DFT results

delafossite cuprous ferrite [#166], temperature: 150; r2SCAN+U (remark: without scattering by spins); maximum directional κ_L at 150 K from the r2SCAN+U phonon Boltzmann transport equation: 94.70 W/m-K; average lattice thermal conductivity of the isotopically pure crystal at 150 K (BTE, r2SCAN+U): 65.44 W/m-K; a-axis lattice thermal conductivity κ_lat at 150 K (r2SCAN+U, phonon BTE): 46.27 W/m-K; lattice contribution to the thermal conductivity along b at 150 K (Peierls–Boltzmann equation, r2SCAN with a Hubbard U correction): 46.27 W/m-K; c-axis lattice thermal conductivity at 150 K from the Boltzmann transport equation with r2SCAN+U: 94.70 W/m-K